Relaxed structures from a DFT study of Co substituting for Ni at the coincidence interface of NiAl(110) with Si-terminated 3C-SiC(111)

They can include metastable forms and reference structures, such as a clean host or a free molecule. Learned potentials proposed many of the starting structures, and made any amorphous part.

A periodic cell (Al60C56CoNi59Si56, net moment 1.2 μB), relaxed in r2SCAN with the first 48 atoms held:
232
Lattice="0 8.0993 0 -14.3177 0 0 -0.8607 0.5559 22.5271" pbc="T T T"
Ni -14.124 4.299 0.047
Ni -2.781 4.528 0.047
Al -9.763 6.338 0.011
Al -7.002 6.496 0.005
Ni -11.021 0.296 0.065
Ni -5.818 0.423 0.099
Ni -11.247 4.211 0.06
Ni -5.642 4.622 0.052
Ni -8.423 0.362 0.175
Si -0.983 2.911 19.941
Si -4.018 3.498 19.939
Si -2.995 0.574 19.981
Si -6.059 1.154 20.046
Si -12.248 2.318 19.992
Si -7.07 4.089 19.998
Si -10.185 4.643 19.998
Si -13.252 5.197 19.985
Si -1.98 5.768 19.963
Si -5.034 6.35 19.972
Si -8.126 6.944 19.963
Si -11.228 7.547 19.997
Si -14.271 8.115 19.969
Si -9.154 1.729 20.083
C -5.705 2.917 20.533
C -12.92 6.954 20.512
C -13.958 1.771 20.632
C -2.678 2.324 20.575
C -11.867 4.051 20.627
C -14.94 4.632 20.563
C -3.672 5.217 20.558
C -6.752 5.821 20.614
C -9.829 6.373 20.64
C -1.64 7.537 20.566
C -7.776 0.564 20.729
C -10.888 1.192 20.685
C -8.787 3.513 20.653
C -4.682 8.102 20.661
Ni -14.864 0.825 22.399
Ni -3.714 1.017 22.411
Al -13.605 2.851 22.443
Al -10.721 2.905 22.385
Al -2.242 3.004 22.447
Ni -9.293 4.966 22.406
Al -13.447 6.874 22.447
Al -7.948 3.015 22.503
Al -5.167 3.062 22.468
Al -2.092 6.977 22.46
Al -5.022 7.127 22.519
Al -1.279 0.374 1.844
Al -12.692 0.326 1.909
Al -4.178 0.419 1.943
Ni -14.181 2.367 1.928
Ni -5.645 2.446 1.939
Ni -2.779 2.425 1.886
Ni -14.105 6.418 1.865
Ni -11.239 6.392 1.933
Ni -2.698 6.465 1.936
Ni -11.27 2.325 1.974
Ni -8.466 2.381 1.974
Al -12.701 4.373 1.979
Al -9.836 4.384 1.989
Al -7.042 4.439 2
Al -1.283 4.42 1.959
Al -4.182 4.459 1.996
Ni -8.419 6.453 2.032
Ni -5.598 6.502 2.025
Al -9.844 0.344 2.094
Al -7.037 0.397 2.109
Ni -14.166 0.388 3.889
Ni -2.707 0.352 3.906
Al -1.245 6.453 3.943
Ni -11.317 0.384 4.018
Ni -5.565 0.355 4.018
Al -12.739 2.383 3.979
Al -9.861 2.394 4.042
Al -7.007 2.406 4.046
Al -4.152 2.399 3.993
Al -1.31 2.385 3.95
Ni -14.156 4.404 3.972
Ni -11.297 4.395 3.996
Ni -8.447 4.42 4.018
Ni -5.588 4.437 4.019
Ni -2.708 4.435 3.986
Al -12.724 6.441 3.98
Al -9.884 6.43 4.049
Al -4.132 6.452 3.993
Ni -8.44 0.365 4.112
Al -7.018 6.439 4.061
Al -1.272 0.369 5.938
Al -12.771 0.371 5.999
Al -4.112 0.368 5.991
Ni -14.192 2.408 5.987
Ni -11.322 2.395 6.035
Ni -2.708 2.413 6.049
Al -12.735 4.428 6.013
Al -4.148 4.407 6.004
Al -1.27 4.417 5.97
Ni -14.166 6.43 6.022
Ni -5.559 6.439 6.04
Ni -2.679 6.423 5.992
Al -9.894 0.372 6.06
Al -6.971 0.372 6.064
Ni -8.432 2.374 6.09
Ni -5.549 2.38 6.083
Al -9.878 4.423 6.058
Al -7.01 4.405 6.062
Ni -11.328 6.46 6.076
Ni -8.451 6.458 6.087
Co -5.501 0.338 8.038
Ni -2.67 0.286 7.96
Ni -14.223 0.424 8.003
Ni -11.335 0.425 8.03
Ni -8.406 0.37 8.04
Al -12.797 2.414 8.02
Ni -14.212 4.403 8.001
Ni -2.692 4.444 7.959
Al -4.097 6.421 8.022
Al -9.892 2.411 8.09
Al -6.964 2.377 8.138
Al -4.094 2.355 8.135
Al -1.335 2.389 8.07
Ni -11.352 4.426 8.078
Ni -8.438 4.411 8.112
Ni -5.533 4.395 8.074
Al -6.969 6.432 8.071
Al -1.228 6.441 8.063
Al -12.77 6.475 8.1
Al -9.9 6.457 8.105
Al -4.063 0.3 10.025
Al -12.781 0.411 10.01
Al -1.297 0.363 10.027
Ni -11.487 2.415 10.039
Al -4.092 4.375 10.023
Al -1.316 4.389 10.021
Al -12.79 4.467 10.021
Ni -5.441 6.405 10.025
Al -6.95 0.331 10.053
Al -9.881 0.388 10.051
Ni -8.524 2.323 10.118
Ni -14.286 2.455 10.068
Al -6.993 4.437 10.063
Al -9.905 4.458 10.059
Ni -2.608 6.34 10.064
Ni -8.385 6.529 10.064
Ni -5.495 2.267 10.229
Ni -11.327 6.599 10.165
Ni -14.136 6.512 10.311
Ni -2.73 2.3 10.845
Si -12.199 2.292 12.32
Si -2.064 5.785 12.341
Si -5.13 6.334 12.33
Si -6.088 1.159 12.428
Si -9.138 1.731 12.386
Si -0.937 2.857 12.376
Si -13.297 5.234 12.43
Si -8.167 6.886 12.377
Si -11.204 7.438 12.413
Si -14.267 7.998 12.42
Si -3.027 0.539 12.479
Si -4.102 3.428 12.483
Si -7.155 4.02 12.498
Si -10.205 4.621 12.493
C -7.794 0.549 13.043
C -10.851 1.121 13.017
C -13.91 1.684 13.003
C -2.677 2.3 13.049
C -0.679 4.615 13.021
C -3.747 5.191 13.028
C -4.738 8.071 13.042
C -5.781 2.873 13.122
C -8.845 3.448 13.118
C -11.924 4.034 13.05
C -6.794 5.772 13.085
C -9.841 6.346 13.123
C -12.897 6.923 13.124
C -1.667 7.492 13.067
Si -7.799 0.56 14.949
Si -10.862 1.138 14.932
Si -13.928 1.711 14.921
Si -0.658 4.613 14.926
Si -3.727 5.193 14.932
Si -4.737 8.077 14.944
Si -2.686 2.302 14.956
Si -5.769 2.874 15.001
Si -8.833 3.451 14.995
Si -11.904 4.033 14.951
Si -6.784 5.775 14.961
Si -9.841 6.352 14.986
Si -12.904 6.924 14.986
Si -1.665 7.498 14.954
C -1.319 1.148 15.549
C -13.606 3.456 15.55
C -2.352 4.046 15.547
C -12.561 0.574 15.574
C -4.388 1.72 15.574
C -7.465 2.295 15.616
C -10.536 2.877 15.594
C -5.416 4.625 15.583
C -8.477 5.199 15.604
C -11.541 5.77 15.599
C -14.614 6.349 15.57
C -3.368 6.931 15.561
C -6.432 7.517 15.58
C -9.497 8.102 15.592
Si -1.323 1.155 17.445
Si -13.598 3.469 17.448
Si -2.343 4.055 17.438
Si -12.569 0.579 17.466
Si -4.388 1.727 17.473
Si -7.455 2.304 17.513
Si -10.525 2.884 17.496
Si -5.407 4.629 17.467
Si -8.472 5.199 17.483
Si -11.543 5.774 17.483
Si -14.61 6.357 17.462
Si -3.36 6.939 17.456
Si -6.425 7.524 17.471
Si -9.499 8.109 17.483
C -3.02 0.581 18.081
C -6.088 1.148 18.127
C -12.235 2.318 18.102
C -0.981 2.897 18.054
C -4.033 3.477 18.052
C -7.105 4.058 18.103
C -10.17 4.628 18.11
C -13.241 5.198 18.078
C -1.992 5.792 18.062
C -5.06 6.378 18.083
C -8.13 6.954 18.093
C -11.192 7.53 18.103
C -14.274 8.116 18.07
C -9.157 1.737 18.162

A periodic cell (Al60C56CoNi59Si56, net moment 1.7 μB), relaxed in r2SCAN with the first 48 atoms held:
232
Lattice="0 8.0993 0 -14.3177 0 0 -0.8607 0.5559 22.5271" pbc="T T T"
Ni -14.124 4.299 0.047
Ni -2.781 4.528 0.047
Al -9.763 6.338 0.011
Al -7.002 6.496 0.005
Ni -11.021 0.296 0.065
Ni -5.818 0.423 0.099
Ni -11.247 4.211 0.06
Ni -5.642 4.622 0.052
Ni -8.423 0.362 0.175
Si -0.983 2.911 19.941
Si -4.018 3.498 19.939
Si -2.995 0.574 19.981
Si -6.059 1.154 20.046
Si -12.248 2.318 19.992
Si -7.07 4.089 19.998
Si -10.185 4.643 19.998
Si -13.252 5.197 19.985
Si -1.98 5.768 19.963
Si -5.034 6.35 19.972
Si -8.126 6.944 19.963
Si -11.228 7.547 19.997
Si -14.271 8.115 19.969
Si -9.154 1.729 20.083
C -5.705 2.917 20.533
C -12.92 6.954 20.512
C -13.958 1.771 20.632
C -2.678 2.324 20.575
C -11.867 4.051 20.627
C -14.94 4.632 20.563
C -3.672 5.217 20.558
C -6.752 5.821 20.614
C -9.829 6.373 20.64
C -1.64 7.537 20.566
C -7.776 0.564 20.729
C -10.888 1.192 20.685
C -8.787 3.513 20.653
C -4.682 8.102 20.661
Ni -14.864 0.825 22.399
Ni -3.714 1.017 22.411
Al -13.605 2.851 22.443
Al -10.721 2.905 22.385
Al -2.242 3.004 22.447
Ni -9.293 4.966 22.406
Al -13.447 6.874 22.447
Al -7.948 3.015 22.503
Al -5.167 3.062 22.468
Al -2.092 6.977 22.46
Al -5.022 7.127 22.519
Al -1.28 0.373 1.842
Al -12.691 0.325 1.912
Al -4.18 0.419 1.943
Ni -14.181 2.366 1.928
Ni -5.646 2.448 1.941
Ni -2.78 2.424 1.887
Ni -14.106 6.418 1.864
Ni -11.24 6.387 1.928
Ni -2.698 6.465 1.936
Ni -11.27 2.324 1.975
Ni -8.468 2.38 1.975
Al -12.704 4.372 1.978
Al -9.836 4.382 1.989
Al -7.045 4.439 1.997
Al -1.284 4.419 1.96
Al -4.18 4.459 1.993
Ni -8.42 6.454 2.031
Ni -5.599 6.502 2.026
Al -9.847 0.343 2.096
Al -7.037 0.398 2.11
Ni -14.173 0.386 3.889
Ni -2.707 0.352 3.902
Al -1.249 6.452 3.942
Ni -11.317 0.384 4.038
Ni -5.567 0.354 4.025
Al -12.742 2.383 3.977
Al -9.861 2.395 4.043
Al -4.156 2.399 3.998
Al -1.314 2.386 3.951
Ni -14.158 4.403 3.974
Ni -11.298 4.398 3.988
Ni -8.445 4.422 4.019
Ni -5.589 4.442 4.001
Ni -2.715 4.436 3.986
Al -12.728 6.442 3.974
Al -9.884 6.432 4.045
Al -4.133 6.453 3.995
Ni -8.44 0.366 4.111
Al -7.006 2.407 4.05
Al -7.017 6.44 4.062
Al -1.277 0.37 5.941
Al -12.778 0.376 5.996
Al -4.109 0.367 5.989
Ni -14.197 2.408 5.986
Ni -11.327 2.404 6.039
Al -12.738 4.432 6.01
Al -4.154 4.403 6.008
Al -1.274 4.417 5.968
Ni -14.172 6.436 6.014
Ni -5.561 6.435 6.041
Ni -2.683 6.423 5.995
Al -9.896 0.377 6.062
Al -6.975 0.37 6.068
Ni -8.428 2.37 6.096
Ni -5.553 2.373 6.095
Ni -2.715 2.41 6.057
Al -9.88 4.425 6.054
Al -7.009 4.403 6.06
Ni -11.334 6.465 6.067
Ni -8.448 6.465 6.084
Ni -5.492 0.315 8.04
Ni -2.672 0.283 7.965
Ni -14.208 0.428 8.005
Ni -11.356 0.427 8.029
Ni -8.429 0.373 8.041
Al -12.797 2.428 8.023
Ni -14.208 4.409 8
Ni -2.675 4.442 7.96
Al -4.092 6.406 8.023
Al -9.907 2.415 8.09
Al -6.971 2.376 8.144
Al -4.098 2.359 8.143
Al -1.335 2.386 8.072
Co -11.348 4.448 8.063
Ni -8.46 4.411 8.106
Ni -5.552 4.392 8.078
Al -6.983 6.427 8.07
Al -1.229 6.445 8.062
Al -12.774 6.473 8.097
Al -9.905 6.46 8.101
Al -4.068 0.304 10.035
Al -12.783 0.408 10.016
Al -1.3 0.364 10.026
Ni -11.492 2.412 10.041
Al -4.095 4.375 10.018
Al -1.317 4.391 10.022
Al -12.791 4.464 10.016
Ni -5.446 6.408 10.023
Al -6.96 0.334 10.054
Al -9.897 0.385 10.052
Ni -8.533 2.308 10.111
Ni -14.293 2.453 10.074
Al -7.007 4.437 10.06
Al -9.914 4.45 10.059
Ni -2.611 6.345 10.062
Ni -8.39 6.536 10.063
Ni -11.33 6.578 10.153
Ni -5.508 2.274 10.258
Ni -14.142 6.514 10.317
Ni -2.738 2.303 10.844
Si -12.197 2.288 12.319
Si -2.061 5.787 12.34
Si -5.128 6.338 12.331
Si -6.084 1.16 12.43
Si -9.136 1.733 12.383
Si -0.934 2.858 12.374
Si -13.296 5.234 12.428
Si -8.166 6.887 12.377
Si -11.202 7.434 12.413
Si -14.265 7.998 12.421
Si -3.024 0.541 12.481
Si -4.098 3.432 12.484
Si -7.15 4.023 12.495
Si -10.202 4.62 12.493
C -7.791 0.55 13.041
C -10.848 1.118 13.016
C -13.909 1.683 13.004
C -2.675 2.302 13.048
C -11.922 4.033 13.048
C -0.677 4.616 13.021
C -3.745 5.195 13.029
C -4.735 8.073 13.045
C -5.777 2.875 13.121
C -8.84 3.448 13.116
C -6.791 5.775 13.084
C -9.838 6.345 13.124
C -12.895 6.922 13.124
C -1.665 7.493 13.068
Si -7.797 0.561 14.948
Si -10.86 1.137 14.931
Si -13.926 1.711 14.921
Si -11.903 4.033 14.949
Si -0.656 4.613 14.925
Si -3.726 5.195 14.932
Si -4.735 8.078 14.946
Si -2.685 2.303 14.956
Si -5.767 2.876 15.001
Si -8.83 3.452 14.994
Si -6.782 5.776 14.961
Si -9.839 6.352 14.986
Si -12.902 6.924 14.986
Si -1.663 7.498 14.955
C -1.318 1.149 15.549
C -13.604 3.456 15.55
C -2.351 4.047 15.546
C -12.56 0.575 15.574
C -4.386 1.721 15.574
C -7.463 2.296 15.615
C -10.534 2.876 15.592
C -5.415 4.627 15.583
C -8.475 5.199 15.604
C -11.54 5.77 15.599
C -14.613 6.35 15.57
C -3.367 6.932 15.562
C -6.431 7.518 15.58
C -9.495 8.102 15.592
Si -1.322 1.155 17.445
Si -13.597 3.47 17.447
Si -2.342 4.055 17.438
Si -12.568 0.579 17.466
Si -4.387 1.728 17.473
Si -7.453 2.304 17.512
Si -10.524 2.884 17.494
Si -5.406 4.63 17.467
Si -8.471 5.199 17.483
Si -11.542 5.774 17.483
Si -14.609 6.357 17.462
Si -3.359 6.94 17.456
Si -6.424 7.525 17.471
Si -9.497 8.109 17.483
C -3.019 0.582 18.081
C -6.087 1.149 18.127
C -12.234 2.318 18.102
C -0.98 2.898 18.054
C -4.033 3.478 18.052
C -7.104 4.058 18.103
C -10.169 4.628 18.11
C -13.24 5.199 18.078
C -1.991 5.793 18.062
C -5.059 6.378 18.083
C -8.129 6.954 18.093
C -11.191 7.53 18.103
C -14.273 8.116 18.07
C -9.156 1.737 18.161

A periodic cell (Al60C56CoNi59Si56, net moment 1.6 μB), relaxed in r2SCAN with the first 48 atoms held:
232
Lattice="0 8.0993 0 -14.3177 0 0 -0.8607 0.5559 22.5271" pbc="T T T"
Ni -14.124 4.299 0.047
Ni -2.781 4.528 0.047
Al -9.763 6.338 0.011
Al -7.002 6.496 0.005
Ni -11.021 0.296 0.065
Ni -5.818 0.423 0.099
Ni -11.247 4.211 0.06
Ni -5.642 4.622 0.052
Ni -8.423 0.362 0.175
Si -0.983 2.911 19.941
Si -4.018 3.498 19.939
Si -2.995 0.574 19.981
Si -6.059 1.154 20.046
Si -12.248 2.318 19.992
Si -7.07 4.089 19.998
Si -10.185 4.643 19.998
Si -13.252 5.197 19.985
Si -1.98 5.768 19.963
Si -5.034 6.35 19.972
Si -8.126 6.944 19.963
Si -11.228 7.547 19.997
Si -14.271 8.115 19.969
Si -9.154 1.729 20.083
C -5.705 2.917 20.533
C -12.92 6.954 20.512
C -13.958 1.771 20.632
C -2.678 2.324 20.575
C -11.867 4.051 20.627
C -14.94 4.632 20.563
C -3.672 5.217 20.558
C -6.752 5.821 20.614
C -9.829 6.373 20.64
C -1.64 7.537 20.566
C -7.776 0.564 20.729
C -10.888 1.192 20.685
C -8.787 3.513 20.653
C -4.682 8.102 20.661
Ni -14.864 0.825 22.399
Ni -3.714 1.017 22.411
Al -13.605 2.851 22.443
Al -10.721 2.905 22.385
Al -2.242 3.004 22.447
Ni -9.293 4.966 22.406
Al -13.447 6.874 22.447
Al -7.948 3.015 22.503
Al -5.167 3.062 22.468
Al -2.092 6.977 22.46
Al -5.022 7.127 22.519
Al -1.283 0.375 1.843
Al -12.696 0.328 1.909
Al -4.183 0.42 1.944
Ni -14.186 2.369 1.927
Ni -5.648 2.45 1.939
Ni -2.782 2.425 1.887
Ni -14.109 6.42 1.865
Ni -11.243 6.394 1.933
Ni -2.701 6.467 1.937
Ni -11.275 2.327 1.973
Ni -8.47 2.383 1.974
Al -12.705 4.376 1.979
Al -9.84 4.386 1.99
Al -7.049 4.441 1.996
Al -1.288 4.421 1.96
Al -4.183 4.462 1.993
Ni -8.423 6.457 2.034
Ni -5.602 6.503 2.028
Al -9.847 0.347 2.094
Al -7.039 0.399 2.11
Ni -14.177 0.392 3.888
Ni -2.713 0.356 3.903
Al -1.254 6.456 3.945
Ni -11.327 0.388 4.014
Ni -5.571 0.359 4.024
Al -12.749 2.388 3.977
Al -9.868 2.399 4.041
Al -7.012 2.409 4.049
Al -4.161 2.401 3.997
Al -1.32 2.39 3.953
Ni -14.167 4.408 3.971
Ni -11.305 4.399 3.993
Ni -8.448 4.425 4.016
Ni -5.595 4.44 3.996
Ni -2.721 4.44 3.986
Al -12.733 6.444 3.978
Al -9.891 6.434 4.048
Al -4.142 6.457 3.999
Ni -8.447 0.369 4.11
Al -7.02 6.444 4.068
Al -1.285 0.376 5.941
Al -12.785 0.377 5.992
Al -4.12 0.374 5.994
Ni -14.203 2.414 5.987
Ni -11.337 2.401 6.031
Al -12.748 4.434 6.01
Al -4.163 4.412 6.004
Al -1.284 4.422 5.969
Ni -14.178 6.436 6.023
Ni -2.691 6.431 5.998
Al -9.91 0.378 6.054
Al -6.982 0.376 6.067
Ni -8.44 2.375 6.093
Ni -5.558 2.383 6.088
Ni -2.726 2.416 6.057
Al -9.89 4.428 6.051
Al -7.017 4.41 6.06
Ni -5.567 6.444 6.062
Ni -11.343 6.467 6.074
Ni -8.463 6.466 6.089
Ni -2.679 0.295 7.968
Ni -14.223 0.434 8.003
Ni -11.366 0.431 8.024
Ni -8.443 0.373 8.033
Al -12.81 2.427 8.02
Ni -14.227 4.411 8.001
Ni -2.7 4.452 7.962
Al -4.1 6.426 8.029
Ni -5.508 0.345 8.063
Al -9.913 2.417 8.08
Al -6.99 2.389 8.129
Al -4.111 2.37 8.149
Al -1.347 2.395 8.069
Ni -11.367 4.434 8.073
Ni -8.469 4.426 8.098
Ni -5.542 4.401 8.081
Al -6.992 6.437 8.071
Al -12.785 6.48 8.101
Al -9.922 6.465 8.101
Al -1.24 6.452 8.065
Al -4.088 0.326 10.046
Al -12.794 0.422 10.012
Al -9.907 0.396 10.05
Al -1.309 0.377 10.025
Ni -11.49 2.421 10.037
Al -4.098 4.393 10.026
Al -1.327 4.404 10.02
Al -12.803 4.474 10.019
Al -7.031 4.458 10.046
Ni -5.453 6.419 10.03
Al -6.992 0.334 10.062
Ni -8.535 2.319 10.1
Ni -14.304 2.468 10.068
Al -9.924 4.461 10.056
Ni -2.622 6.361 10.067
Ni -8.407 6.536 10.059
Ni -11.341 6.603 10.165
Co -5.614 2.312 10.261
Ni -14.147 6.529 10.315
Ni -2.756 2.314 10.846
Si -12.189 2.29 12.32
Si -2.053 5.789 12.343
Si -5.118 6.336 12.334
Si -6.076 1.147 12.432
Si -9.128 1.727 12.38
Si -0.926 2.858 12.371
Si -13.287 5.233 12.431
Si -8.162 6.881 12.374
Si -11.198 7.436 12.412
Si -14.259 7.998 12.419
Si -3.019 0.542 12.483
Si -4.079 3.434 12.496
Si -7.136 4.014 12.487
Si -10.196 4.619 12.49
C -7.785 0.544 13.041
C -10.841 1.119 13.017
C -13.901 1.683 13.002
C -0.67 4.616 13.022
C -3.736 5.196 13.034
C -4.727 8.069 13.05
C -2.662 2.3 13.052
C -5.762 2.868 13.114
C -8.83 3.445 13.108
C -11.914 4.033 13.051
C -6.784 5.767 13.078
C -9.834 6.344 13.122
C -12.889 6.922 13.125
C -1.659 7.495 13.069
Si -7.793 0.557 14.946
Si -10.854 1.136 14.931
Si -13.92 1.71 14.92
Si -0.651 4.613 14.926
Si -3.719 5.195 14.936
Si -4.729 8.075 14.948
Si -2.677 2.301 14.959
Si -5.759 2.872 14.999
Si -8.824 3.45 14.989
Si -11.897 4.032 14.95
Si -6.778 5.772 14.958
Si -9.834 6.351 14.985
Si -12.897 6.923 14.986
Si -1.658 7.498 14.956
C -13.599 3.456 15.55
C -2.345 4.046 15.548
C -12.555 0.574 15.574
C -1.312 1.148 15.55
C -4.38 1.719 15.574
C -7.457 2.294 15.611
C -10.528 2.876 15.591
C -5.41 4.624 15.581
C -8.471 5.197 15.601
C -11.535 5.769 15.599
C -14.608 6.349 15.57
C -3.361 6.931 15.565
C -6.426 7.514 15.578
C -9.49 8.1 15.591
Si -1.318 1.155 17.446
Si -13.594 3.469 17.447
Si -2.339 4.054 17.44
Si -12.565 0.579 17.465
Si -4.384 1.727 17.474
Si -7.45 2.303 17.511
Si -10.521 2.884 17.494
Si -5.403 4.628 17.467
Si -8.468 5.198 17.481
Si -11.539 5.774 17.483
Si -14.606 6.357 17.463
Si -3.356 6.939 17.458
Si -6.422 7.523 17.47
Si -9.495 8.108 17.483
C -3.017 0.581 18.081
C -6.084 1.147 18.126
C -12.231 2.318 18.102
C -0.978 2.897 18.054
C -4.03 3.477 18.052
C -7.102 4.057 18.102
C -10.166 4.627 18.109
C -13.238 5.198 18.078
C -1.988 5.792 18.063
C -5.057 6.377 18.082
C -8.127 6.953 18.092
C -11.188 7.53 18.103
C -14.27 8.116 18.07
C -9.153 1.736 18.16

A periodic cell (Al60C56CoNi59Si56, net moment 1.2 μB), relaxed in r2SCAN with the first 48 atoms held:
232
Lattice="0 8.0993 0 -14.3177 0 0 -0.8607 0.5559 22.5271" pbc="T T T"
Ni -14.124 4.299 0.047
Ni -2.781 4.528 0.047
Al -9.763 6.338 0.011
Al -7.002 6.496 0.005
Ni -11.021 0.296 0.065
Ni -5.818 0.423 0.099
Ni -11.247 4.211 0.06
Ni -5.642 4.622 0.052
Ni -8.423 0.362 0.175
Si -0.983 2.911 19.941
Si -4.018 3.498 19.939
Si -2.995 0.574 19.981
Si -6.059 1.154 20.046
Si -12.248 2.318 19.992
Si -7.07 4.089 19.998
Si -10.185 4.643 19.998
Si -13.252 5.197 19.985
Si -1.98 5.768 19.963
Si -5.034 6.35 19.972
Si -8.126 6.944 19.963
Si -11.228 7.547 19.997
Si -14.271 8.115 19.969
Si -9.154 1.729 20.083
C -5.705 2.917 20.533
C -12.92 6.954 20.512
C -13.958 1.771 20.632
C -2.678 2.324 20.575
C -11.867 4.051 20.627
C -14.94 4.632 20.563
C -3.672 5.217 20.558
C -6.752 5.821 20.614
C -9.829 6.373 20.64
C -1.64 7.537 20.566
C -7.776 0.564 20.729
C -10.888 1.192 20.685
C -8.787 3.513 20.653
C -4.682 8.102 20.661
Ni -14.864 0.825 22.399
Ni -3.714 1.017 22.411
Al -13.605 2.851 22.443
Al -10.721 2.905 22.385
Al -2.242 3.004 22.447
Ni -9.293 4.966 22.406
Al -13.447 6.874 22.447
Al -7.948 3.015 22.503
Al -5.167 3.062 22.468
Al -2.092 6.977 22.46
Al -5.022 7.127 22.519
Al -1.279 0.377 1.842
Al -12.693 0.33 1.91
Al -4.181 0.423 1.943
Ni -14.183 2.371 1.929
Ni -2.779 2.427 1.889
Ni -5.645 2.451 1.941
Ni -14.107 6.422 1.865
Ni -11.241 6.395 1.933
Ni -2.697 6.47 1.933
Ni -11.272 2.329 1.974
Ni -8.467 2.385 1.975
Al -12.703 4.377 1.98
Al -9.838 4.387 1.991
Al -7.045 4.442 1.997
Al -1.285 4.423 1.96
Al -4.18 4.462 1.994
Ni -8.421 6.458 2.033
Ni -5.6 6.504 2.026
Al -9.846 0.348 2.093
Al -7.037 0.402 2.11
Ni -14.171 0.394 3.89
Ni -2.705 0.356 3.898
Al -1.248 6.458 3.945
Ni -11.321 0.391 4.016
Ni -5.566 0.361 4.023
Al -12.742 2.391 3.979
Al -9.863 2.403 4.043
Al -4.154 2.405 4
Al -1.316 2.393 3.957
Ni -14.163 4.41 3.975
Ni -11.3 4.403 3.996
Ni -8.444 4.428 4.018
Ni -5.589 4.449 4.003
Ni -2.714 4.441 3.987
Al -12.729 6.447 3.981
Al -9.887 6.437 4.048
Al -4.132 6.459 3.993
Ni -8.445 0.373 4.108
Al -7.006 2.413 4.05
Al -7.018 6.448 4.063
Al -1.277 0.382 5.941
Al -12.775 0.382 5.992
Al -4.11 0.379 5.984
Ni -14.193 2.418 5.989
Ni -11.327 2.408 6.036
Al -12.74 4.442 6.012
Al -4.152 4.414 6.006
Al -1.277 4.426 5.975
Ni -14.174 6.442 6.028
Ni -5.557 6.446 6.04
Ni -2.684 6.436 5.993
Al -9.899 0.385 6.058
Al -6.978 0.38 6.061
Ni -8.432 2.382 6.096
Ni -5.554 2.386 6.096
Ni -2.718 2.417 6.075
Al -9.88 4.434 6.055
Al -7.009 4.414 6.06
Ni -11.333 6.473 6.075
Ni -8.455 6.471 6.087
Ni -5.501 0.335 8.031
Ni -2.678 0.312 7.963
Ni -14.209 0.448 7.997
Ni -11.354 0.443 8.026
Ni -8.421 0.387 8.038
Al -12.8 2.438 8.023
Ni -14.213 4.425 8.005
Ni -2.692 4.466 7.969
Al -4.092 6.432 8.026
Al -9.898 2.426 8.09
Al -6.97 2.397 8.144
Al -1.338 2.412 8.076
Ni -11.354 4.444 8.078
Ni -8.449 4.427 8.106
Ni -5.534 4.411 8.076
Al -6.981 6.441 8.064
Al -12.773 6.492 8.098
Al -9.905 6.475 8.104
Al -1.238 6.465 8.075
Al -4.102 2.381 8.153
Al -4.081 0.331 10.028
Al -12.783 0.438 10.015
Al -9.889 0.405 10.05
Al -1.294 0.389 10.017
Ni -11.488 2.434 10.041
Al -4.089 4.412 10.031
Al -1.32 4.44 10.031
Al -12.79 4.488 10.023
Ni -5.457 6.425 10.025
Al -6.961 0.36 10.051
Ni -8.527 2.334 10.115
Ni -14.303 2.485 10.069
Al -9.906 4.478 10.06
Al -7.005 4.454 10.056
Co -2.627 6.409 10.078
Ni -8.38 6.55 10.058
Ni -11.336 6.619 10.161
Ni -5.502 2.304 10.274
Ni -14.136 6.541 10.294
Ni -2.737 2.33 10.831
Si -12.195 2.289 12.322
Si -2.069 5.778 12.341
Si -5.124 6.334 12.333
Si -6.082 1.153 12.434
Si -9.135 1.729 12.385
Si -0.932 2.853 12.37
Si -13.294 5.228 12.433
Si -8.167 6.884 12.374
Si -11.203 7.435 12.412
Si -14.263 7.991 12.421
Si -3.021 0.518 12.465
Si -4.099 3.427 12.484
Si -7.151 4.016 12.493
Si -10.203 4.617 12.493
C -7.79 0.546 13.041
C -10.848 1.118 13.018
C -13.907 1.679 13.001
C -2.675 2.287 13.033
C -0.678 4.61 13.019
C -3.748 5.187 13.037
C -4.734 8.068 13.045
C -5.777 2.87 13.121
C -8.841 3.445 13.116
C -11.921 4.03 13.053
C -6.791 5.769 13.079
C -9.839 6.343 13.122
C -12.894 6.917 13.125
C -1.659 7.485 13.071
Si -7.797 0.558 14.948
Si -10.859 1.135 14.932
Si -13.926 1.708 14.92
Si -2.684 2.296 14.948
Si -0.656 4.61 14.924
Si -3.727 5.191 14.935
Si -4.734 8.074 14.945
Si -5.767 2.872 15.002
Si -8.83 3.449 14.995
Si -11.902 4.03 14.952
Si -6.782 5.772 14.96
Si -9.839 6.35 14.985
Si -12.902 6.92 14.986
Si -1.661 7.494 14.956
C -1.317 1.146 15.547
C -13.604 3.453 15.549
C -2.351 4.041 15.543
C -12.559 0.572 15.574
C -4.385 1.718 15.572
C -7.463 2.293 15.615
C -10.534 2.874 15.594
C -5.416 4.623 15.584
C -8.475 5.197 15.603
C -11.539 5.768 15.599
C -14.612 6.345 15.571
C -3.366 6.928 15.563
C -6.43 7.514 15.579
C -9.494 8.099 15.591
Si -1.322 1.154 17.444
Si -13.597 3.468 17.447
Si -2.342 4.052 17.436
Si -12.568 0.577 17.465
Si -4.386 1.726 17.472
Si -7.453 2.302 17.513
Si -10.524 2.883 17.496
Si -5.407 4.628 17.468
Si -8.471 5.197 17.482
Si -11.542 5.773 17.483
Si -14.609 6.355 17.463
Si -3.359 6.938 17.456
Si -6.424 7.523 17.47
Si -9.497 8.108 17.483
C -3.019 0.58 18.081
C -6.086 1.147 18.126
C -12.234 2.316 18.102
C -0.98 2.896 18.054
C -4.033 3.476 18.052
C -7.105 4.057 18.103
C -10.169 4.626 18.11
C -13.24 5.197 18.078
C -1.991 5.79 18.062
C -5.059 6.376 18.083
C -8.129 6.953 18.093
C -11.191 7.529 18.103
C -14.273 8.115 18.07
C -9.156 1.736 18.162
